HISS run on C-site vacancy close to the SiO2/4H-SiC interface, model 3 with SiO2 on both polar faces, 3.8 Å deep in 4H-SiC from interface 1, SiO2 on the (0001) Si face, 4-fold Si-coordinated site (remark: one site in one model; shallow levels aren't counted) finished: stable charge state at the VBM of 4H-SiC = 2 e, equilibrium charge state at EF = EC in 4H-SiC = -2 e
HSE06 run on interstitial O near the interface of amorphous Al2O3 on amorphous In3GaZn2O8, 6.2 Å into the amorphous In3GaZn2O8 from interface 2, bonded to 1 In + 2 O at charge +2, bonded to 2 In + 1 Zn at charge -2 (remark: one site in one model; the defect moves or rebonds away from this site; its depth differs with its charge; this method missed its lab check) finished: effective U for charge state 0 = 0.98 eV
DD-r2SCAN run on MgO, Ti_Mg–Ga_Mg complex, lowest-energy configuration for each charge state (remark: not checked against measurements) finished: relaxation volume for q = +1, EF at the VBM = 3.4 Å³, Ω_rel for q = +1 with EF at the conduction-band minimum = 13.8 Å³
HSE06//r2SCAN+rVV10 run on Ge(100)-(2×1), with one Cl on each dimer atom, after adsorbing 18.8 O per nm², removal of one surface atom as GeO(g), 1.28 nm² cell (remark: not checked against measurements; a rebuilt layer, which a real surface needn't reach; an upper bound) finished: removal energy at the easiest site found, with any ligands taken from the surface = 2.19 eV
ωB97M-V//r2SCAN+rVV10 run on amorphous-state GaF3, reaction Ga* + 3 F* + HCOOH(g) → Ga vacancy + GaF2(HCOO)(g) + HF(g) at a top Ga atom (originally bonded to 5 F), A = 1.39 nm² per surface cell (remark: r2SCAN+rVV10 missed its lab check on which materials etch; one site of one small amorphous model) finished: overall reaction energy per removed atom = 2.54 eV
RPBE on r2SCAN geometries run on an extra Au atom in amorphous Ta4N, relaxed from the largest voids, mean over sites (remark: the same calculation in r2SCAN missed its lab check; a learned potential made the glass; other atoms move most in some hops; some hops don't start from their lowest state; single hops understate the barrier to diffusion) finished: single-hop diffusion barrier, easiest hop = 2.13 eV, solution energy at the transition state of the lowest-barrier hop (bulk Au reference) = 1.81 eV
r2SCAN with HSE06 band edges run on cubic ordered In0.25Al0.75As [P-43m], Pd_i defect, ordered alloy (remark: a lower state may be missing) finished: max. stable charge state q = 1 e, lowest stable defect charge state = 0.00 e
r2SCAN on HSE06 geometries run on hexagonal BN, v_B–C_B complex, at the measured lattice, charge 0, spin 1, about Cs symmetry, nucleus: B with 3 N at 1.39 to 1.47 Å, 3.95 Å from the atom with the most spin (remark: not fully relaxed) finished: boron-11 quadrupole coupling constant (QCC) = 3.41 MHz, Voronoi spin population of the atom = -0.005 electrons
rev-vdW-DF2 run on CH3 on the Si-terminated (10-12) surface of NbSi2 precovered with 5.2 I/nm², lateral cell area: 1.53 nm² finished: net atoms-in-molecules (AIM) charge of the adsorbate = -0.63 e, Δφ on adsorption = 0.00 eV, upper end of the adsorbate's harmonic vibrational spectrum = 3017 cm^-1
HSE06 run on diamond (C), Cl_C defect, net spin moment: 2 μB for charge +1, 3 μB for charge 0 (remark: the spin is unsure; such values missed their lab check) finished: free-to-bound emission linewidth at 0 K (electron capture in charge state +1) = 0.49 eV
harmonic transition-state theory on optB88-vdW//rev-vdW-DF2 run on surface dissociation step SiHCH3* + * → SiCH3* + H* on Si/Ti-terminated Ti5Si3(0001) (remark: the same calculation in rev-vdW-DF2 missed its lab check on barriers; the program warned about an electronic state; the barrier may be too low, as DFT didn't follow the whole path) finished: log10 k_fwd (s⁻¹) at 200 °C = 10.4, log10 k_fwd (s⁻¹) at 300 °C = 11.1, log10 k_fwd (s⁻¹) at 400 °C = 11.6, 300 °C reverse rate constant per site at unit coverages, log10(k/s⁻¹) = 4.0
RPBE//rev-vdW-DF2 run on reaction SiCl4* → SiCl3* + Cl* on Ni-terminated δ-Ni2Si(100) (axes b < a < c) precovered with 7.6 O per nm², lateral cell area: 1.05 nm² (remark: the layer has a lower arrangement that the search missed; the surface itself rearranges; counts from the reactant's rearranged layer; may include a further rebuilding of the surface; the clean surface's value is doubtful; it binds differently on the clean surface) finished: transition-state energy relative to that on the clean surface, both referenced to the gas phase = 0.86 eV
HSE06 run on luzonite Ga0.75Al0.25As, substitutional Bi on the Al site, ordered phase of the alloy finished: Bi–As nearest-neighbour bond length for charge +2 = 2.66 angstrom, Bi dopant offset from the lattice site at q = +2 = 0.00 angstrom, Bi–As nearest-neighbour bond length for charge +1 = 2.72 angstrom, Bi dopant offset from the lattice site at q = +1 = 0.01 angstrom
r2SCAN+rVV10 run on polar orthorhombic (Pca21) HfO2 with Gd on 12.5% of the cation sites and compensating vacancies on 3.12% of the O sites, (111) film, 0% biaxial strain, Hf28Gd4O62 SQS cell, homogeneous polarization switching via the tetragonal phase (remark: the tetragonal structure is distorted; 4f levels left out) finished: volume per cation site at the transition state = 33.95 Å³, calculated bandgap energy (at the transition state) = 4.4 eV
r2SCAN+rVV10 run on bare Cu(110), surface Cu atom (bonded to H and 7 Cu; 0.1 Å above the adsorbate-free surface's top heavy atom) beside the adsorbed product of the step SiH4 → SiH3* + H*, coverage 0.93 per nm² (remark: the product may have lower forms) finished: r(Cu-H) = 1.63 angstrom, d_min(Cu–Cu) = 2.45 angstrom, d_max(Cu–Cu) = 2.53 angstrom
r2SCAN on HSE06 geometries run on zinc-blende GaAs [F-43m], Si on As's site next to Si on As's site, charge -1, spin 1/2, about C2v symmetry, nucleus: As with 4 Ga at 2.45 to 2.46 Å, 4.01 Å from the atom with the most spin, mean of 2 alike (remark: probably depends on the cell's size) finished: ⁷⁵As NQCC = -24.0 MHz, Voronoi spin population of the atom = 0.011 electrons
RPBE//r2SCAN+rVV10 run on adsorbate-free InAs(001)-β2(2×4), reaction PH3(g) → PH2* + H* (dissociative adsorption) at the two atoms of one dimer (bare As and bare As), dimer of the uppermost layer, lateral cell area of 2.96 nm² (remark: r2SCAN+rVV10 missed its lab check on barriers) finished: activation energy from the adsorbed state = 1.38 eV, apparent barrier referenced to separated reactants = 1.28 eV, reverse barrier relative to an intermediate state = 1.31 eV
RPBE//rev-vdW-DF2 run on surface dissociation step CH3CCHC(CH3)O* + * → CH3C(O)CHCCH2* + H* on Al/Ru-terminated RuAl(110) finished: activation energy from the adsorbed reactant = 0.30 eV
binary-encounter-Bethe (BEB) theory on G0W0 levels//ωB97X-D3(BJ) run on gaseous Ge(O)H, name: hydridooxogermanium (remark: not checked against measurements) finished: total electron impact ionisation cross-section at 10 eV = 0.00767 Å², total electron impact ionisation cross-section at 12 eV = 0.250 Å², total electron impact ionisation cross-section at 15 eV = 1.05 Å², total electron impact ionisation cross-section at 20 eV = 2.34 Å², total electron impact ionisation cross-section at 30 eV = 4.06 Å², total electron impact ionisation cross-section at 50 eV = 5.38 Å²
r²SCAN run on non-crystalline In–Ga–Zn oxide with [In]:[Ga]:[Zn] = 3:1:1, In atom (bonded to 5 O; 3.17 Å from the defect) at interstitial H (charge -1; as H on metal; nearest metals In at 1.7 Å, Ga at 2.4 Å, Ga at 2.9 Å, In at 2.9 Å and In at 3.2 Å) (remark: such values missed their lab check, which had only other elements; a learned potential made the glass; usually not the lowest form at this charge) finished: quadrupole coupling constant C_Q of ¹¹⁵In = 168 MHz, electric-field-gradient (EFG) asymmetry η = 0.53
HSE06//r2SCAN+rVV10 run on GaN(10-10), with one F on each top Ga and one H on each top N, after adsorbing 8.1 HF per nm², removal of one surface atom as NH3(g), 0.99 nm² cell (remark: not checked against measurements; a rebuilt layer, which a real surface needn't reach; an upper bound) finished: removal energy at the easiest site found, with any ligands taken from the surface = 1.45 eV
RPBE on rescaled r2SCAN geometries run on orthorhombic HfSi2 [Cmcm], suspended (110)-oriented film, 0.83 nm in thickness,, 14-layer slab, Si-terminated on both sides, outermost Si–Si interlayer spacing 0.38 Å before relaxation, transport along [1-10] at 300 K (remark: not checked against measurements) finished: Sharvin conductance per unit width = 2.61 G₀/nm, ballistic Landauer conductance per cross-sectional area G/A = 0.242 ×10¹⁵ S/m², conductance per unit cross section relative to bulk in the ballistic limit = 0.968, conductivity normalised by its bulk value at the same constant τ = 0.608
r2SCAN ΔSCF on r2SCAN+rVV10 geometries run on fluorinated anatase TiO2(101) bearing F at 5.2 terminal and 5.2 bridging sites per nm², Mo atom (in Cl2MoO2; bonded to 2 O and 2 Cl, and to 2 F of the surface) of reacted MoO2Cl2 (turned into Cl2FMoO2 (with F from the slab, on F and Ti)), surface coverage 0.86 nm⁻² (remark: not checked against measurements; other products may be lower; less sure for a transition metal in a compound) finished: ΔEB(Mo 3d5/2), initial-state part (vs. Mo bound to 2 O and 2 Cl in gas-phase MoO2Cl2) = 2.13 eV
r²SCAN run on trigonal V2N [P-31m], C_i defect, a further low-energy position, kick-out configuration with C in place of N and host N off its regular sites, C neighboring 6 V and lying 0.01 Å off the closest ideal N site finished: QTAIM atomic charge q(C) = -1.89 e, C Bader volume = 10.6 Å³
optB88-vdW//rev-vdW-DF2 run on CH3O adsorbed on Rh(111) precovered with 2.5 Me-amd per nm², 1.57 nm² cell, Me-amd: N,N'-dimethylacetamidinate (remark: the same calculation in rev-vdW-DF2 missed its lab check on clean surfaces; the clean surface's cell may differ in width) finished: adsorption energy difference from the bare surface (positive if weaker) = 0.04 eV
r2SCAN ΔSCF on r2SCAN+rVV10 geometries run on clean β-Si3N4(10-10) surface, Si atom (in ClH2Si; bonded to 2 H and Cl, and to N of the surface) of reacted SiH2Cl2 (split into ClH2Si (on N) and Cl (on Si)), surface coverage 0.76 nm⁻² (remark: its lab check passed, but had no case like this; other products may be lower) finished: Si 2p3/2 core-level binding energy (CLBE, from the surface's pre-adsorption vacuum level, aligned to one measured peak) = 107.21 eV, Si 2p3/2 CLS relative to the substrate component = -0.18 eV, initial-state contribution to the substrate-referenced silicon 2p3/2 binding-energy shift = -0.52 eV, Si 2p3/2 core-level shift from the substrate line (final-state part only) = 0.34 eV
r2SCAN+rVV10 on rescaled r2SCAN geometries run on orthorhombic RhSi [Pnma], one Br atom captured by the Rh monovacancy, Br coordinated by 6 Si and 1 Rh (remark: not checked against measurements; the lowest interstitial has a host atom off its site, which may take a high barrier to reach; the small cell strains the interstitial, raising its energy) finished: vacancy trapping energy of interstitial bromine neglecting zero-point energy (positive when trapping is favorable) = 3.46 eV, trapping energy of interstitial bromine at the vacancy (positive if trapping is favourable, including r2SCAN zero-point energy) = 3.46 eV
HSE06 run on O_i point defect near the interface of a-HfO2 on a-InGa3Zn2O8, 6.3 Å into the amorphous InGa3Zn2O8 from interface 1, bonded to 1 Ga + 1 O at charge +1, bonded to 1 Ga + 1 In + 2 Zn at charge -2 (remark: one site in one model; includes a wider rearrangement of the stack; the defect moves or rebonds away from this site; not converged with the cell's size; its depth differs with its charge; this method missed its lab check) finished: effective U for charge state 0 = 1.62 eV, effective U for charge state -1 = -1.49 eV
HSE06 run on bixbyite Sc2O3, H_i–N_O complex, lowest-energy configuration for each charge state (remark: the pair may not be bound; the supercell may bias an open shell's anisotropy; not checked against measurements) finished: defect level E(+3/0) − Ev, hydrostatic strain with ΔV/V₀ = -1.5% = 1.333 eV, defect level E(+3/0) − Ev, hydrostatic strain with ΔV/V₀ = +1.5% = 1.409 eV, (+3/0) transition level above the valence band maximum under -2% biaxial (001) in-plane strain, for the lowest-energy orientation = 1.312 eV, (+3/0) transition level above the valence band maximum under +2% biaxial (001) in-plane strain, for the lowest-energy orientation = 1.389 eV, thermodynamic transition level (+3/0) relative to the valence band maximum, uniaxial stress along [110] giving -1% strain, energetically preferred orientation = 1.363 eV, thermodynamic transition level (+3/0) relative to the valence band maximum, uniaxial stress along [110] giving +1% strain, energetically preferred orientation = 1.374 eV
r2SCAN + T-matrix and Boltzmann transport run on bixbyite In2O3 [Ia-3], As on O's site, charge +3, As relaxed off the site, like an interstitial beside a vacancy, no free-carrier scattering, 1e20 defects/cm³ (remark: this method missed its lab check on dopants that give free carriers) finished: mean phonon-defect scattering rate τ⁻¹ at 0.5 THz from the mass perturbation VM alone = 0.0041 ns⁻¹, mean phonon-defect scattering rate τ⁻¹ at 1 THz from the mass perturbation VM alone = 0.067 ns⁻¹, mean phonon-defect scattering rate τ⁻¹ at 1.5 THz from the mass perturbation VM alone = 0.37 ns⁻¹, mean phonon-defect scattering rate τ⁻¹ at 2 THz from the mass perturbation VM alone = 1.4 ns⁻¹, mean phonon-defect scattering rate τ⁻¹ at 3 THz from the mass perturbation VM alone = 5.3 ns⁻¹, mean phonon-defect scattering rate τ⁻¹ at 4 THz from the mass perturbation VM alone = 8.6 ns⁻¹
r²SCAN run on interstitial H near the interface of HfO2 on GaN(0001), 0.1 Å into the GaN from interface 2, the N face, (000-1), of GaN against HfO2, bonded to 1 N at charge +1, bonded to 3 Hf at charge -1 (remark: one site in one model; includes a wider rearrangement of the stack; the H stays a proton, with its electrons on the stack's own atoms; not converged with the cell's size; the same calculation in HSE06 missed its lab check) finished: effective U for charge state 0 = -2.54 eV
r2SCAN on HSE06 geometries run on α-Al2O3 [R-3c], Ca on Al's site next to Si on Al's site, charge -1, spin 1/2, about C1 symmetry, nucleus: O with 1 Si at 1.72 Å and 3 Al at 1.90 to 2.06 Å, 1.72 Å from the atom with the most spin (remark: this charge is never the stable one; in a test radical the isotropic part was over 25% off the all-electron value) finished: ¹⁷O isotropic hyperfine coupling constant = -75.5 MHz, anisotropic part b of the ¹⁷O hyperfine interaction (A∥ = a_iso + 2b) = -6.16 MHz